Relaxed structures from a DFT study of these cases:
- W on Ga's site with added H near the interface of amorphous SiO2 on β-Ga2O3(-201)
- W on Ga's site near the interface of amorphous SiO2 on β-Ga2O3(-201)

They can include metastable forms and reference structures, such as a clean host or a free molecule. Learned potentials proposed many of the starting structures, and made any amorphous part.

A periodic cell (Ga59O156Si33W, charge +1, net moment 2 μB), relaxed in HSE06:
249
Lattice="10.5862 0 0 0.3246 10.5813 0 0 0 27.0751" pbc="T T T"
Ga 4.104 6.84 0.302
Ga 7.996 0.605 0.367
Ga 10.26 2.908 0.654
Ga 1.753 4.778 0.693
O 9.775 1.129 0.851
O 3.504 5.18 0.853
O 5.818 7.186 0.922
O 8.048 9.413 0.91
O 1.421 3.045 1.129
O 8.972 6.549 1.061
O 2.068 0.336 1.223
Ga 6.379 8.849 1.317
O 10.762 8.898 1.276
O 6.946 1.647 1.418
O 3.041 8.008 1.391
O 4.115 2.394 1.493
O 6.292 4.489 1.481
O 5.141 10.12 1.541
O 9.073 3.87 1.601
O 0.834 5.986 1.708
Ga 4.553 4.103 2.218
Ga 0.146 0.094 2.278
Ga 5.319 1.226 2.334
Ga 7.438 3.243 2.302
Ga 6.577 6.118 2.343
Ga 9.033 8.474 2.28
Ga 2.472 2.109 2.409
Ga 1.486 7.559 2.423
Ga 3.521 9.623 2.411
Ga 9.69 5.477 2.542
O 7.195 8.02 2.983
O 0.781 1.537 3.317
O 1.704 9.321 3.335
O 9.524 10.068 3.271
O 2.973 3.694 3.407
O 5.074 5.693 3.399
O 10.028 7.298 3.43
O 3.474 0.756 3.465
O 5.784 2.883 3.464
O 7.953 5.342 3.466
O 6.358 0.123 3.655
O 8.524 2.295 3.676
O 4.523 8.559 3.691
O 10.706 4.4 3.761
O 2.308 6.554 3.806
Ga 8.031 0.617 4.166
Ga 10.224 2.696 4.197
Ga 1.838 4.833 4.233
Ga 6.184 9.064 4.247
Ga 4.035 6.888 4.256
Ga 1.545 9.416 5.22
Ga 3.411 0.94 5.3
Ga 5.601 3.075 5.265
Ga 7.784 5.216 5.297
Ga 9.943 7.313 5.288
O 5.088 1.411 5.887
O 7.281 3.553 5.889
O 9.458 5.656 5.928
O 1.027 7.775 5.876
O 3.211 9.848 5.858
O 0.064 0.024 6.034
O 8.744 8.492 6.037
O 7.898 0.709 6.054
O 2.262 2.137 6.098
O 10.098 2.808 6.08
O 4.448 4.243 6.096
O 1.685 4.917 6.107
O 6.603 6.398 6.059
O 3.859 7.027 6.107
O 6.027 9.161 6.079
Ga 9.4 10.036 7.035
Ga 6.098 0.356 7.105
Ga 0.704 1.554 7.079
Ga 8.308 2.449 7.07
Ga 2.899 3.665 7.112
Ga 10.518 4.537 7.104
Ga 5.058 5.78 7.088
Ga 2.091 6.665 7.078
Ga 7.207 7.918 7.099
Ga 4.237 8.804 7.096
O 9.504 1.221 8.091
O 3.281 5.416 8.118
O 0.544 6.077 8.146
O 5.452 7.553 8.08
O 2.699 8.197 8.116
O 7.614 9.685 8.082
O 4.861 10.35 8.125
O 6.781 1.863 8.182
O 1.104 3.321 8.164
O 8.957 3.938 8.185
O 1.697 0.492 8.343
O 6.084 4.717 8.346
O 10.408 8.954 8.283
O 3.911 2.614 8.393
O 8.229 6.824 8.367
Ga 9.944 7.273 8.814
Ga 1.523 9.387 8.849
Ga 7.769 5.124 8.894
Ga 3.378 0.942 8.972
Ga 5.594 3.047 8.96
Ga 9.372 1.355 9.926
Ga 5.228 7.706 9.902
Ga 7.418 9.928 9.917
Ga 0.96 3.445 10.027
Ga 3.139 5.534 9.959
O 6.95 8.191 10.404
O 9.153 10.273 10.407
O 4.824 6.005 10.471
O 0.417 1.804 10.602
O 2.626 3.907 10.628
O 9.818 7.333 10.712
O 4.196 8.939 10.697
O 1.336 9.422 10.694
O 5.974 0.408 10.848
O 3.151 1.157 10.795
O 5.587 3.224 10.827
O 7.624 5.12 10.805
O 2.05 6.788 10.763
O 10.363 4.606 10.946
O 8.325 2.278 11.281
W 7.968 7.046 11.611
Ga 10.265 9.232 11.606
Ga 0.568 6.173 11.702
Ga 2.716 8.384 11.745
Ga 5.697 4.89 11.774
Ga 1.511 0.727 11.915
Ga 6.415 1.867 12.017
Ga 3.542 2.811 12.017
Ga 8.793 4.072 11.975
Ga 4.666 10.478 11.964
O 8.658 8.742 12.447
O 10.404 0.19 12.648
O 6.346 6.49 12.581
O 2.946 10.011 12.692
O 4.75 1.599 12.807
O 4.197 4.434 12.841
O 0.671 7.845 12.841
O 1.938 2.32 12.94
Ga 9.13 1.403 12.955
O 1.441 5.155 13.035
O 8.932 5.921 12.991
O 3.66 7.28 13.01
O 6.962 3.679 13.187
O 5.709 9.38 13.184
O 7.482 0.762 13.368
O 9.701 3.096 13.357
Ga 3.106 5.689 13.641
Ga 7.472 9.545 13.574
Ga 5.358 7.671 13.746
Ga 0.855 3.539 13.762
Si 8.406 6.564 14.485
O 7.384 7.842 14.504
Si 0.553 7.882 14.478
Si 6.961 3.849 14.846
O 0.841 9.383 14.946
O 1.659 6.86 15.067
O 9.773 7.218 15.064
O 7.758 5.249 15.181
O 4.835 7.236 15.416
O 7.642 2.544 15.532
O 5.473 3.958 15.504
O 0.733 4.203 15.457
O 9.245 0.398 15.627
O 3.137 5.157 15.652
Si 1.498 5.5 15.97
Si 0.472 10.44 16.111
O 1.133 1.139 16.305
Si 8.091 1.266 16.413
O 3.201 2.8 16.431
Si 4.164 4.086 16.424
Si 4.855 8.029 16.784
O 3.903 9.362 16.844
O 6.847 0.345 16.894
O 6.382 8.482 17.145
Si 2.102 1.999 17.311
O 0.943 5.946 17.385
O 0.5 9.541 17.436
O 8.888 1.725 17.723
O 4.476 4.572 17.935
O 4.249 7.133 18.003
Si 6.743 9.792 18.014
O 3.026 1.051 18.203
O 8.079 4.139 18.194
O 1.28 2.935 18.345
Si 3.801 10.106 18.294
O 9.134 6.415 18.71
Si 4.866 5.899 18.826
O 6.465 6.119 18.817
Si 10.753 6.27 18.774
O 5.353 10.121 18.829
Si 8.429 2.728 18.885
Si 0.983 9.205 18.945
O 7.984 9.531 19.024
Si 7.89 5.458 19.117
O 2.57 9.447 19.138
O 0.742 7.659 19.303
O 7.061 2.194 19.573
Si 0.607 3.442 19.743
O 0.537 5.053 19.745
O 10.538 10.098 19.829
O 9.7 2.834 19.867
O 4.296 5.883 20.334
Si 8.995 9.798 20.275
O 7.887 4.967 20.653
O 8.099 0.453 21.116
Si 6.934 1.552 21.067
O 1.393 3.057 21.071
O 5.486 0.876 21.292
O 9.098 8.557 21.309
O 3.314 10.28 21.73
Si 4.385 5.584 21.945
Si 7.291 4.348 22.033
O 7.318 2.732 22.094
Si 4.131 0.815 22.172
O 3.536 2.295 22.172
O 5.729 4.72 22.169
Si 2.334 3.335 22.349
O 3.025 4.793 22.346
O 0.881 8.796 22.535
Si 9.823 8.655 22.763
Si 2.16 9.781 22.82
O 4.511 6.873 22.92
O 8.259 4.92 23.179
O 1.19 0.59 23.294
O 9.278 9.999 23.503
O 9.321 7.342 23.566
O 4.542 0.515 23.703
O 1.47 3.096 23.724
O 3.053 9.192 24.026
Si 8.266 6.227 24.128
O 6.733 6.655 24.245
Si 0.922 1.72 24.39
Si 5.219 7.181 24.378
Si 4.392 9.892 24.648
O 9.931 1.599 24.738
O 5.514 8.762 24.654
Si 8.997 0.248 24.886
O 8.71 5.813 25.608
O 4.29 6.669 25.582
O 7.681 0.735 25.653
O 1.668 1.422 25.812
O 9.916 9.711 25.922
O 4.073 10.463 26.13
O 0.225 7.236 26.318
O 1.793 9.375 26.339
Si 2.252 0.167 26.666
O 10.699 4.644 26.725
Si 0.36 8.787 26.698
Si 9.778 6.049 26.769

A periodic cell (Ga59O156Si33W, net moment 3 μB), relaxed in HSE06:
249
Lattice="10.5862 0 0 0.3246 10.5813 0 0 0 27.0751" pbc="T T T"
Ga 4.108 6.846 0.306
Ga 8 0.605 0.371
Ga 10.266 2.906 0.661
Ga 1.759 4.777 0.693
O 9.782 1.126 0.841
O 3.511 5.179 0.836
O 5.826 7.189 0.914
O 8.05 9.412 0.904
O 1.433 3.04 1.111
O 8.971 6.547 1.053
O 2.073 0.33 1.215
Ga 6.382 8.852 1.333
O 10.764 8.896 1.268
O 6.945 1.652 1.407
O 3.043 8.012 1.383
O 4.121 2.392 1.485
O 6.296 4.488 1.469
O 5.142 10.123 1.533
O 9.071 3.877 1.584
O 0.833 5.996 1.686
Ga 4.56 4.101 2.215
Ga 0.155 0.091 2.278
Ga 5.323 1.226 2.338
Ga 7.442 3.245 2.301
Ga 6.584 6.115 2.335
Ga 9.037 8.477 2.28
Ga 2.479 2.109 2.405
Ga 1.489 7.559 2.425
Ga 3.529 9.622 2.418
Ga 9.692 5.48 2.542
O 7.204 8.017 2.978
O 0.787 1.542 3.3
O 1.71 9.323 3.328
O 9.529 10.07 3.26
O 2.978 3.697 3.389
O 5.077 5.693 3.383
O 10.036 7.299 3.419
O 3.482 0.756 3.46
O 5.788 2.882 3.458
O 7.955 5.338 3.457
O 6.372 0.111 3.636
O 8.538 2.288 3.65
O 0.137 4.392 3.729
O 4.543 8.548 3.674
O 2.324 6.543 3.782
Ga 8.038 0.619 4.167
Ga 10.231 2.696 4.197
Ga 1.847 4.83 4.234
Ga 4.046 6.884 4.26
Ga 6.196 9.06 4.258
Ga 1.549 9.424 5.225
Ga 3.418 0.94 5.304
Ga 5.605 3.08 5.267
Ga 7.783 5.228 5.299
Ga 9.943 7.324 5.287
O 1.038 7.772 5.844
O 3.225 9.842 5.839
O 5.102 1.407 5.867
O 7.292 3.554 5.862
O 9.471 5.654 5.892
O 0.064 0.041 6.008
O 7.904 0.724 6.041
O 6.599 6.411 6.043
O 8.737 8.504 6.011
O 2.267 2.144 6.079
O 10.104 2.817 6.066
O 4.451 4.252 6.084
O 1.692 4.917 6.094
O 3.86 7.026 6.099
O 6.027 9.163 6.078
Ga 9.397 10.048 7.031
Ga 6.102 0.365 7.113
Ga 0.706 1.564 7.076
Ga 8.308 2.463 7.072
Ga 2.904 3.669 7.113
Ga 10.517 4.548 7.101
Ga 5.062 5.787 7.101
Ga 2.094 6.668 7.074
Ga 7.207 7.926 7.115
Ga 4.242 8.803 7.105
O 9.509 1.233 8.078
O 1.11 3.322 8.147
O 3.284 5.416 8.111
O 0.544 6.089 8.111
O 5.447 7.55 8.079
O 2.692 8.203 8.094
O 7.626 9.702 8.062
O 4.862 10.357 8.11
O 6.78 1.879 8.165
O 8.957 3.957 8.158
O 10.427 8.961 8.236
O 1.711 0.492 8.314
O 6.099 4.712 8.332
O 8.248 6.817 8.334
O 3.924 2.609 8.372
Ga 9.955 7.291 8.81
Ga 1.528 9.395 8.848
Ga 7.776 5.133 8.919
Ga 3.383 0.944 8.972
Ga 5.597 3.053 8.976
Ga 9.374 1.347 9.923
Ga 5.249 7.706 9.933
Ga 7.422 9.908 9.926
Ga 0.969 3.433 10.021
Ga 3.147 5.529 9.963
O 6.933 8.216 10.371
O 9.167 10.258 10.375
O 4.834 5.992 10.458
O 0.431 1.785 10.572
O 2.639 3.89 10.603
O 9.909 7.357 10.671
O 4.168 8.935 10.681
O 1.349 9.435 10.682
O 5.978 0.417 10.839
O 3.153 1.149 10.785
O 5.561 3.209 10.835
O 7.617 5.053 10.803
O 2.059 6.77 10.764
O 10.369 4.585 10.915
O 8.333 2.257 11.274
W 8.008 6.999 11.594
Ga 10.265 9.204 11.579
Ga 0.542 6.171 11.686
Ga 5.699 4.887 11.78
Ga 2.707 8.37 11.754
Ga 1.511 0.707 11.902
Ga 6.41 1.856 12.044
Ga 3.55 2.786 12.001
Ga 8.81 4.064 11.98
Ga 4.673 10.448 11.961
O 8.7 8.724 12.458
O 10.409 0.171 12.63
O 6.328 6.391 12.666
O 2.948 10.002 12.693
O 4.739 1.568 12.812
O 4.183 4.402 12.835
O 0.704 7.837 12.832
Ga 9.121 1.37 12.929
O 1.937 2.305 12.92
O 1.427 5.14 13.02
O 9.009 5.817 12.996
O 3.648 7.272 13.016
O 6.95 3.595 13.197
O 5.706 9.342 13.171
O 7.481 0.729 13.372
O 9.704 3.052 13.353
Ga 7.477 9.496 13.536
Ga 3.096 5.669 13.598
Ga 0.849 3.521 13.74
Ga 5.381 7.613 13.727
Si 8.396 6.514 14.419
O 7.385 7.81 14.5
Si 0.538 7.855 14.46
Si 6.955 3.815 14.84
O 0.829 9.355 14.948
O 9.757 7.185 15.029
O 1.646 6.843 15.071
O 7.747 5.214 15.167
O 0.739 4.17 15.448
O 4.827 7.23 15.413
O 5.468 3.923 15.511
O 7.636 2.522 15.557
O 9.235 0.364 15.65
O 3.132 5.137 15.653
Si 1.494 5.477 15.953
Si 0.465 10.409 16.108
O 1.126 1.109 16.311
Si 8.084 1.241 16.419
O 3.196 2.777 16.444
Si 4.154 4.068 16.416
Si 4.847 8.016 16.775
O 6.835 0.333 16.917
O 3.898 9.353 16.852
O 6.371 8.466 17.16
Si 2.092 1.975 17.31
O 0.936 5.909 17.378
O 0.502 9.515 17.44
O 8.88 1.694 17.739
O 4.468 4.555 17.933
O 4.243 7.123 18.003
Si 6.731 9.775 18.022
O 3.007 1.032 18.22
O 8.08 4.121 18.196
O 1.265 2.91 18.347
Si 3.794 10.089 18.302
O 9.129 6.402 18.707
Si 4.86 5.883 18.813
O 6.46 6.099 18.815
Si 10.749 6.247 18.759
O 5.343 10.108 18.845
Si 8.423 2.708 18.886
Si 0.983 9.178 18.943
O 7.972 9.512 19.038
Si 7.887 5.444 19.109
O 2.568 9.421 19.151
O 0.741 7.631 19.302
O 7.052 2.189 19.583
Si 0.596 3.424 19.738
O 0.523 5.035 19.742
O 10.538 10.07 19.833
O 9.689 2.816 19.876
O 4.297 5.866 20.329
Si 8.993 9.782 20.273
O 7.886 4.959 20.65
O 8.111 0.446 21.115
Si 6.941 1.541 21.073
O 1.382 3.047 21.071
O 5.5 0.854 21.31
O 9.09 8.547 21.316
O 3.319 10.266 21.726
Si 4.389 5.571 21.936
Si 7.294 4.338 22.029
O 3.539 2.287 22.14
O 7.323 2.721 22.101
Si 4.131 0.806 22.167
O 5.73 4.706 22.17
Si 2.336 3.324 22.337
O 3.028 4.781 22.342
O 0.88 8.785 22.534
Si 9.821 8.648 22.765
Si 2.161 9.769 22.813
O 4.514 6.859 22.912
O 8.261 4.913 23.176
O 1.192 0.581 23.279
O 9.281 9.995 23.502
O 9.322 7.336 23.57
O 4.516 0.527 23.71
O 1.486 3.082 23.719
O 3.051 9.181 24.02
Si 8.269 6.217 24.13
O 6.735 6.646 24.245
Si 0.935 1.706 24.384
Si 5.223 7.179 24.368
O 5.524 8.765 24.609
Si 4.39 9.883 24.64
O 9.944 1.591 24.733
Si 9.003 0.244 24.886
O 8.714 5.8 25.607
O 4.296 6.689 25.578
O 7.689 0.737 25.651
O 1.69 1.403 25.797
O 9.919 9.705 25.917
O 4.08 10.432 26.13
O 0.221 7.233 26.305
O 1.793 9.365 26.328
Si 2.26 0.15 26.665
O 10.707 4.64 26.716
Si 0.361 8.78 26.696
Si 9.783 6.042 26.77

A periodic cell (Ga59O156Si33W, charge -1, net moment 2 μB), relaxed in HSE06:
249
Lattice="10.5862 0 0 0.3246 10.5813 0 0 0 27.0751" pbc="T T T"
Ga 4.113 6.847 0.304
Ga 8.002 0.604 0.373
Ga 10.269 2.897 0.657
Ga 1.768 4.77 0.683
O 9.79 1.113 0.823
O 3.523 5.171 0.807
O 5.834 7.187 0.895
O 8.053 9.408 0.885
O 8.98 6.54 1.04
O 1.441 3.029 1.088
O 2.084 0.325 1.203
Ga 6.385 8.85 1.333
O 10.768 8.888 1.254
O 6.944 1.656 1.395
O 3.045 8.008 1.373
O 4.125 2.389 1.474
O 6.302 4.484 1.456
O 5.143 10.121 1.521
O 9.077 3.874 1.572
O 0.839 5.991 1.667
Ga 4.567 4.098 2.207
Ga 0.158 0.085 2.28
Ga 5.324 1.223 2.337
Ga 7.447 3.245 2.301
Ga 6.589 6.112 2.325
Ga 9.04 8.473 2.272
Ga 2.483 2.109 2.399
Ga 1.493 7.551 2.424
Ga 3.536 9.617 2.42
Ga 9.697 5.476 2.538
O 7.21 8.01 2.963
O 9.528 10.066 3.248
O 0.792 1.545 3.285
O 1.715 9.321 3.317
O 2.979 3.7 3.372
O 7.958 5.328 3.447
O 5.076 5.692 3.365
O 10.047 7.293 3.407
O 3.487 0.756 3.451
O 5.789 2.882 3.451
O 6.374 0.105 3.626
O 8.541 2.283 3.641
O 0.143 4.388 3.72
O 4.552 8.544 3.668
O 2.332 6.538 3.776
Ga 8.04 0.613 4.169
Ga 10.233 2.693 4.198
Ga 1.851 4.825 4.236
Ga 4.054 6.881 4.261
Ga 6.209 9.051 4.263
Ga 1.549 9.424 5.22
Ga 3.417 0.94 5.299
Ga 5.604 3.08 5.263
Ga 7.783 5.228 5.294
Ga 9.944 7.325 5.281
O 1.04 7.771 5.844
O 3.225 9.841 5.838
O 5.1 1.408 5.868
O 7.29 3.555 5.863
O 9.471 5.655 5.891
O 0.062 0.042 6.001
O 7.897 0.725 6.041
O 6.596 6.411 6.04
O 8.736 8.505 6.007
O 2.265 2.146 6.074
O 10.102 2.82 6.066
O 4.448 4.253 6.079
O 1.691 4.918 6.094
O 3.859 7.027 6.099
O 6.023 9.167 6.085
Ga 9.398 10.048 7.026
Ga 6.101 0.364 7.114
Ga 0.706 1.563 7.07
Ga 8.307 2.463 7.072
Ga 2.903 3.668 7.11
Ga 10.515 4.548 7.103
Ga 5.063 5.786 7.099
Ga 2.093 6.669 7.074
Ga 7.207 7.926 7.113
Ga 4.242 8.804 7.106
O 9.511 1.229 8.073
O 1.111 3.321 8.148
O 3.284 5.416 8.111
O 0.546 6.087 8.121
O 5.446 7.548 8.083
O 2.695 8.202 8.103
O 7.627 9.699 8.067
O 4.864 10.356 8.121
O 6.782 1.874 8.178
O 8.958 3.952 8.169
O 10.424 8.964 8.244
O 1.708 0.496 8.321
O 6.093 4.713 8.342
O 8.242 6.818 8.341
O 3.92 2.613 8.379
Ga 9.95 7.291 8.808
Ga 1.527 9.397 8.848
Ga 7.774 5.131 8.923
Ga 3.382 0.946 8.973
Ga 5.597 3.05 8.979
Ga 9.361 1.362 9.913
Ga 5.247 7.71 9.93
Ga 7.418 9.915 9.924
Ga 0.959 3.436 10.018
Ga 3.141 5.53 9.957
O 6.928 8.223 10.385
O 9.159 10.274 10.391
O 4.823 6 10.472
O 0.418 1.791 10.589
O 2.627 3.897 10.617
O 9.902 7.366 10.676
O 4.171 8.937 10.695
O 1.347 9.44 10.689
O 3.15 1.152 10.792
O 5.546 3.207 10.848
O 7.602 5.055 10.817
O 2.062 6.772 10.78
O 5.977 0.411 10.863
O 10.361 4.589 10.927
O 8.319 2.262 11.29
W 8.003 7.003 11.602
Ga 10.258 9.21 11.577
Ga 0.534 6.176 11.681
Ga 5.698 4.892 11.776
Ga 2.703 8.378 11.754
Ga 1.506 0.709 11.903
Ga 3.551 2.784 11.994
Ga 8.806 4.067 11.986
Ga 4.67 10.451 11.967
Ga 6.404 1.858 12.055
O 8.699 8.725 12.473
O 10.407 0.168 12.646
O 6.324 6.392 12.681
O 2.943 10.006 12.701
O 4.734 1.569 12.828
O 4.185 4.4 12.845
O 0.697 7.835 12.84
Ga 9.116 1.372 12.912
O 1.939 2.306 12.932
O 1.412 5.147 13.031
O 8.996 5.819 13.012
O 3.639 7.283 13.032
O 6.943 3.597 13.217
O 5.697 9.349 13.195
O 7.481 0.734 13.397
O 9.697 3.053 13.365
Ga 7.472 9.502 13.54
Ga 3.09 5.668 13.569
Ga 0.843 3.519 13.738
Ga 5.375 7.616 13.731
Si 8.385 6.52 14.427
O 7.379 7.817 14.517
Si 0.529 7.852 14.462
Si 6.952 3.821 14.851
O 9.75 7.187 15.042
O 0.826 9.352 14.955
O 1.639 6.847 15.084
O 7.739 5.221 15.187
O 4.828 7.231 15.424
O 5.466 3.92 15.532
O 0.74 4.165 15.455
O 7.637 2.532 15.581
O 9.228 0.354 15.673
O 3.129 5.139 15.672
Si 1.492 5.475 15.952
Si 0.461 10.403 16.111
O 1.119 1.107 16.32
Si 8.079 1.242 16.425
Si 4.148 4.069 16.423
O 3.196 2.771 16.459
Si 4.845 8.017 16.781
O 6.823 0.341 16.927
O 3.897 9.356 16.861
O 6.366 8.468 17.177
Si 2.083 1.975 17.315
O 0.931 5.905 17.382
O 0.509 9.508 17.444
O 8.871 1.686 17.754
O 4.462 4.552 17.945
O 4.24 7.126 18.012
Si 6.725 9.782 18.029
O 2.989 1.028 18.234
O 8.082 4.121 18.2
Si 3.79 10.089 18.31
O 1.256 2.911 18.353
O 9.124 6.407 18.708
Si 4.856 5.882 18.814
O 6.457 6.098 18.816
Si 10.744 6.247 18.757
Si 8.416 2.708 18.892
Si 0.985 9.172 18.946
O 5.338 10.117 18.855
O 7.968 9.52 19.043
Si 7.885 5.445 19.109
O 2.571 9.41 19.16
O 0.737 7.628 19.308
O 7.043 2.198 19.593
Si 0.587 3.427 19.742
O 0.511 5.037 19.746
O 10.542 10.071 19.832
O 9.681 2.817 19.885
O 4.298 5.864 20.331
Si 8.997 9.787 20.272
O 7.883 4.962 20.652
O 8.124 0.457 21.11
Si 6.947 1.543 21.081
O 1.371 3.056 21.077
O 5.514 0.843 21.324
O 9.091 8.55 21.312
O 3.329 10.262 21.715
Si 4.393 5.569 21.937
Si 7.298 4.34 22.032
O 3.544 2.29 22.097
O 7.33 2.723 22.108
Si 4.131 0.809 22.161
O 5.732 4.7 22.172
Si 2.341 3.322 22.331
O 3.033 4.78 22.343
O 0.885 8.784 22.52
Si 9.826 8.652 22.761
Si 2.166 9.768 22.803
O 4.523 6.861 22.901
O 8.268 4.914 23.173
O 1.197 0.584 23.256
O 9.285 9.999 23.491
O 9.332 7.333 23.557
O 4.49 0.552 23.712
O 1.506 3.073 23.717
O 3.055 9.18 24.007
Si 8.279 6.22 24.129
O 6.746 6.654 24.227
Si 0.95 1.696 24.38
Si 5.235 7.192 24.355
O 5.539 8.783 24.554
Si 4.393 9.885 24.63
O 9.959 1.584 24.722
Si 9.014 0.24 24.885
O 7.701 0.735 25.642
O 8.722 5.802 25.6
O 4.309 6.716 25.566
O 1.718 1.384 25.776
O 9.934 9.69 25.893
O 4.094 10.41 26.125
O 0.23 7.227 26.285
O 1.802 9.357 26.313
Si 2.273 0.135 26.664
O 10.717 4.635 26.696
Si 0.371 8.771 26.689
Si 9.799 6.035 26.766
